Calculated properties

K6Na6BiSb3 [Cm] | PET-OMat-S (machine-learned potential) | shear modulus (Hill average): 7.78 GPa | Young's modulus (Hill average): 19.68 GPa | highest zone-centre vibration of the computed cell: 166.6 cm⁻¹ | energy of mixing from K3Na3Bi2 and K3Na3Sb2 in the P3m1 structure: -0.199 meV/atom | Poisson's ratio (Hill average): 0.264 | longitudinal speed of sound in a polycrystal: 3.029 km/s
tetragonal K4InBr4Cl [I4/m] | PET-OMAD-S (machine-learned potential) | shear modulus (Hill average): 7.31 GPa | Young's modulus (Hill average): 18.96 GPa | elastic constant C11: 32.81 GPa | elastic constant C12: 9.38 GPa | elastic constant C13: 4.82 GPa | elastic constant C33: 36.13 GPa
monoclinic AgCdGaTeSe2 [Cc] | PET-OMat-S (machine-learned potential) | shear modulus (Hill average): 15.25 GPa | Young's modulus (Hill average): 40.91 GPa | highest zone-centre vibration of the computed cell: 226.6 cm⁻¹ | energy of mixing from AgCdGaTe3 and AgCdGaSe3 in the Cc structure: 12.95 meV/atom | Poisson's ratio (Hill average): 0.341 | longitudinal speed of sound in a polycrystal: 3.401 km/s
tetragonal AuAg2SiSe4 [I-42m] | PET-MAD-S 1.6 (machine-learned potential) | shear modulus (Hill average): 11.33 GPa | Young's modulus (Hill average): 31.75 GPa | elastic constant C11: 60.61 GPa | elastic constant C12: 49.37 GPa | elastic constant C13: 49.35 GPa | elastic constant C33: 65.64 GPa
Ag4Al7 [C2/m] | EAM (force field) | shear modulus (Hill average): 29.14 GPa | Young's modulus (Hill average): 79.64 GPa | Poisson's ratio (Hill average): 0.367 | longitudinal speed of sound in a polycrystal: 4.963 km/s | transverse speed of sound in a polycrystal: 2.277 km/s | elastic Debye temperature: 299.1 K
tetragonal Nb4Ir5Zn [P4/mmm] | MACE-MPA-0 (machine-learned potential) | shear modulus (Hill average): 95.50 GPa | Young's modulus (Hill average): 252.8 GPa | elastic constant C11: 396.6 GPa | elastic constant C12: 138.8 GPa | elastic constant C13: 184.4 GPa | elastic constant C33: 343.6 GPa
triclinic SrBi2HfS5O [P1] | MACE-MPA-0 (machine-learned potential) | shear modulus (Hill average): 13.84 GPa | Young's modulus (Hill average): 37.11 GPa | highest zone-centre vibration of the computed cell: 551.2 cm⁻¹ | energy of mixing from SrBi2HfO6 and SrBi2HfS6 in the R3 structure: -18.45 meV/atom | Poisson's ratio (Hill average): 0.341 | longitudinal speed of sound in a polycrystal: 3.204 km/s
tetragonal Ru12Al2Ga [I4/m] | PET-OMat-S (machine-learned potential) | shear modulus (Hill average): 89.44 GPa | Young's modulus (Hill average): 239.4 GPa | elastic constant C11: 345.9 GPa | elastic constant C12: 197.5 GPa | elastic constant C13: 197.2 GPa | elastic constant C33: 349.2 GPa
monoclinic Sc6Mn3AlGa2C3 [C2/m] | PET-OMat-S (machine-learned potential) | shear modulus (Hill average): 81.95 GPa | Young's modulus (Hill average): 202.7 GPa | highest zone-centre vibration of the computed cell: 783.4 cm⁻¹ | energy of mixing from Sc2MnGaC and Sc2MnAlC in the P4/mmm structure: -0.741 meV/atom | Poisson's ratio (Hill average): 0.237 | longitudinal speed of sound in a polycrystal: 7.176 km/s
monoclinic Fe2Pd5 [C2/c] | PET-OMat-S (machine-learned potential) | shear modulus (Hill average): 49.93 GPa | Young's modulus (Hill average): 134.4 GPa | Poisson's ratio (Hill average): 0.345 | longitudinal speed of sound in a polycrystal: 4.498 km/s | transverse speed of sound in a polycrystal: 2.186 km/s | elastic Debye temperature: 299.1 K
rhombohedral Gd6MoO12 [R-3] | PET-OMat-S (machine-learned potential) | shear modulus (Hill average): 61.92 GPa | Young's modulus (Hill average): 161.0 GPa | elastic constant C11: 213.6 GPa | elastic constant C12: 101.4 GPa | elastic constant C13: 86.87 GPa | elastic constant C33: 229.5 GPa
monoclinic AgSi2As3 [Cc] | DFT-PBEsol | shear modulus (Hill average): 31.55 GPa | Young's modulus (Hill average): 82.56 GPa | highest zone-centre vibration of the computed cell: 404.0 cm⁻¹ | Poisson's ratio (Hill average): 0.308 | longitudinal speed of sound in a polycrystal: 4.825 km/s | transverse speed of sound in a polycrystal: 2.540 km/s
Ti2Ag3AuGa2 [P4mm] | MACE-MPA-0 (machine-learned potential) | shear modulus (Hill average): 22.76 GPa | Young's modulus (Hill average): 62.85 GPa | highest zone-centre vibration of the computed cell: 197.2 cm⁻¹ | energy of mixing from TiAu2Ga and TiAg2Ga in the P4/mmm structure: -9.612 meV/atom | Poisson's ratio (Hill average): 0.381 | longitudinal speed of sound in a polycrystal: 3.590 km/s
Pd8SnPb3 [Pm] | PET-MAD-S 1.6 (machine-learned potential) | shear modulus (Hill average): 19.99 GPa | Young's modulus (Hill average): 56.46 GPa | highest zone-centre vibration of the computed cell: 174.2 cm⁻¹ | energy of mixing from Pd2Sn and Pd2Pb in the Pnma structure: 4.339 meV/atom | Poisson's ratio (Hill average): 0.412 | longitudinal speed of sound in a polycrystal: 3.282 km/s
orthorhombic ordered AlP0.5Sb0.5 [Pmn2_1] | PET-OMAD-S (machine-learned potential) | shear modulus (Hill average): 31.86 GPa | Young's modulus (Hill average): 81.96 GPa | Poisson's ratio (Hill average): 0.286 | Vickers hardness (empirical estimate): 4.811 GPa | longitudinal speed of sound in a polycrystal: 5.489 km/s | transverse speed of sound in a polycrystal: 3.004 km/s
tetragonal Y3Co2Ni [P4/mmm] | PET-OMat-S (machine-learned potential) | shear modulus (Hill average): 37.56 GPa | Young's modulus (Hill average): 98.28 GPa | elastic constant C11: 146.2 GPa | elastic constant C12: 51.30 GPa | elastic constant C13: 55.89 GPa | elastic constant C33: 150.9 GPa